{"compound": "alpha-GeS", "experiment": "density 4.24 g/cm³ (orthorhombic)", "method": "vdW-DF3-opt2", "density [g/cm³]": 4.20, "energy above competing phases [meV/atom]": -87}
{"compound": "CaAl2ThO6", "space_group": "P21/m, #11", "method": "DFT-r2SCAN", "volume [Å³/atom]": 10.5}
{"compound": "Pr4Mg4H", "space_group": "P4/mmm, #123", "method": "DFT-r2SCAN", "volume [Å³/atom]": 26.6}
{"compound": "CsLiY2O4", "space_group": "R-3m, #166", "method": "DFT-r2SCAN", "calculated least direct gap [eV]": 3.55}
{"compound": "BaIr3Al3", "space_group": "P4/nmm, #129", "system": "(001) face", "method": "DFT-r2SCAN", "surface energy [J/m2]": 0.18}
{"compound": "Li2GeMoO6", "space_group": "R3, #146", "method": "DFT-HSE06", "calculated least direct gap [eV]": 3.79}
{"compound": "Ce2PON", "space_group": "P3m1, #156", "system": "(01-12) face", "method": "DFT-r2SCAN", "surface energy [J/m2]": 1.05}
{"compound": "Pr2Ti2O5S2", "space_group": "I4/mmm, #139", "method": "DFT-HSE06", "remark": "4f moments left out", "net magnetic moment [μB/atom]": 0.00}
{"compound": "NdRhIn5", "space_group": "P4/mmm, #123", "method": "DFT-PBEsol", "formation energy [eV/atom]": -0.50}
{"compound": "Heusler Co2VGa", "experiment": "saturation moment per atom 0.487 μB (at 4.2 or 5 K)", "method": "DFT-PBEsol", "largest atomic moment [μB]": 0.91, "magnetisation [T]": 0.51, "size of the spin polarisation at Fermi level [%]": 96, "lead of parallel spins over the best other order [meV per magnetic atom]": 61}
{"compound": "tetragonal BaCu2S2", "system": "(103) face", "method": "r2SCAN+rVV10", "ionization energy [eV]": 3.55}
{"compound": "BaOsO5", "space_group": "P4, #75", "system": "(100) face", "method": "r2SCAN+rVV10", "remark": "perhaps lowered by a distortion", "surface energy [J/m2]": 0.23}